Crystal & Space group & Theory & Result \\
\hline
Cl6MgZr & P-31c, trigonal & r2SCAN+rVV10 & principal component of the electric field gradient at the magnesium site 0.00 ×10²¹ V/m²; principal component of the electric field gradient at the zirconium site 0.67 ×10²¹ V/m²; EFG asymmetry (Zr) 0.00; Zr quadrupolar coupling constant C_Q (absolute value) 2.85 MHz; highest NQR transition frequency for Zr 0.855 MHz; principal component of the electric field gradient at the chlorine site -5.10 ×10²¹ V/m² \\
TiGaAl & I41/amd & r2SCAN & principal component of the electric field gradient at the titanium site -1.53 ×10²¹ V/m²; EFG asymmetry (Ti) 0.65; Ti quadrupolar coupling constant C_Q (absolute value) 9.13 MHz; highest NQR transition frequency for Ti 1.87 MHz; principal component of the electric field gradient at the gallium site 8.47 ×10²¹ V/m²; EFG asymmetry (Ga) 0.01 \\